| Compound | Symmetry | System | Theory | Remark | Result |
|---|---|---|---|---|---|
| anti-Th3P4-type Gd4Sb3 | - | Zr substituting for Gd, 1 in 16 | GGA-PBEsol | - | density of electronic states g(E) within roughly 0.4 eV on either side of the Fermi level 2.409 states/eV per atom; spin polarisation in the vicinity of the Fermi level -69.08 %; total spin moment per cell 111.3 μ_B; highest spin moment of any atom 7.227 μ_B |
| Ga3AgSr2Ge4 | P-4m2 | neutral interstitial Ga, 30-atom cell | HSE03 | - | density of electronic states g(E) within roughly 0.4 eV on either side of the Fermi level 0.251 states/eV per atom |
| TiVMo6 | P4/mmm | Sn substituting for V, 1 in 4 | MS1 | - | density of electronic states g(E) within roughly 0.4 eV on either side of the Fermi level 0.705 states/eV per atom |
| BaAu2GeSn | P4/nmm | - | HSE06 | - | density of electronic states g(E) within roughly 0.4 eV on either side of the Fermi level 0.371 states/eV per atom |
| In3AsSb2 | P1 | - | SOGGA | - | density of electronic states g(E) within roughly 0.4 eV on either side of the Fermi level 0.378 states/eV per atom |
| InLa3Mg2 | C2/m | Tl substituting for In, 1 in 4 | HSE06 | - | density of electronic states g(E) within roughly 0.4 eV on either side of the Fermi level 0.789 states/eV per atom |
| Au3Cr | I4/mmm | neutral vacant Au site (site 2 of 2), 32-atom cell | r²SCAN | - | density of electronic states g(E) within roughly 0.4 eV on either side of the Fermi level 0.285 states/eV per atom; total spin moment per cell 0.000 μ_B; highest spin moment of any atom 3.936 μ_B |
| Al12Mo3Ti | Cm | - | HSE06 | doubtful: the average over energy may be far from the value at the Fermi level itself, and can even change the other way | density of electronic states g(E) within roughly 0.4 eV on either side of the Fermi level 0.278 states/eV per atom |